According to PBEsol, a neutral N vacancy (V_N) (next to 3 Hf and 3 Zr) in HfZr₂N₃ (#11) (supercell of 24 atoms) has a DOS near EF (about ±0.4 eV) of 0.347 states/eV per atom.